Computed values

Calculations on F atom adsorbed on the clean W(110) surface (coverage 0.88 per nm²) with RPBE yield a minimum F-W distance between adsorbate F and surface W of 2.17 Å.